Calculated properties

compound; space group; case; method; surface energy [J/m2]
Ca4Mg; P-421c; (110) surface, 19.9 Å film; MEAM (force field); 0.41